Calculated properties

Within r²SCAN, Zr2Cu2Ga (Immm) is found to have a formation energy per atom of -0.31 eV/atom.
NpPd2Si2 (I4/mmm) was studied in r²SCAN, where its formation energy per atom equals -0.84 eV/atom.
Within r²SCAN, BiIn2IrO8 (Cmmm) is found to have a formation energy per atom of -1.29 eV/atom.
Within r2SCAN+rVV10, Rb2SrGeBr6 (P2_1/c) is found to have a formation energy per atom of -1.69 eV/atom.
Within r²SCAN, Ca2BN2Br (R-3m) is found to have a formation energy per atom of -1.64 eV/atom.
Ba4HfIr3O12 (R-3m) was studied in r²SCAN, where its formation energy per atom equals -2.31 eV/atom.
Rb2AsF6 (Fm-3m) was studied in r²SCAN, where its formation energy per atom equals -2.59 eV/atom.
Within r²SCAN, Co2Si3 (P-3m1) is found to have a formation energy per atom of -0.37 eV/atom.
Within r²SCAN, ScTaAl2 (P4/mmm) is found to have a formation energy per atom of -0.36 eV/atom.
Within r2SCAN+rVV10, CaLaAgTeSe2 (Cmcm) is found to have a formation energy per atom of -1.60 eV/atom.
Within r²SCAN, CaAu4In2Al (R-3m) is found to have a formation energy per atom of -0.44 eV/atom.
Within r2SCAN+rVV10, Rb2CaCd2S4 (C2/m) is found to have a formation energy per atom of -1.39 eV/atom.
ordered TaW0.5Mo0.5 (P4/mmm) was studied in r²SCAN, where its formation energy per atom equals -0.15 eV/atom.
Within r2SCAN+rVV10, BaIrCl6 (C2/c) is found to have a formation energy per atom of -1.57 eV/atom.
Pr6Fe13Tl (I4/mcm) was studied in r²SCAN, where its formation energy per atom equals -0.03 eV/atom.
Within r²SCAN, ZrPdCu4 (F-43m) is found to have a formation energy per atom of -0.34 eV/atom.
La4Ag3Au (Pm) was studied in r²SCAN, where its formation energy per atom equals -0.43 eV/atom.
CrNi5Rh2 (I4/mmm) was studied in r²SCAN, where its formation energy per atom equals 0.05 eV/atom.
LaRhN3 (Cmmm) was studied in r²SCAN, where its formation energy per atom equals -0.61 eV/atom.
Within r²SCAN, LiTaTeO6 (R3) is found to have a formation energy per atom of -2.08 eV/atom.
Within r²SCAN, Ni2RuIrAl4 (R-3m) is found to have a formation energy per atom of -0.77 eV/atom.
Within r2SCAN+rVV10, Cs6GaBi3 (P21/m) is found to have a formation energy per atom of -0.56 eV/atom.
TlAuPaTe3 (P21/m) was studied in r2SCAN+rVV10, where its formation energy per atom equals -0.63 eV/atom.
Tl2CuHgBr6 (C2/m) was studied in r2SCAN+U+rVV10, where its formation energy per atom equals -0.67 eV/atom.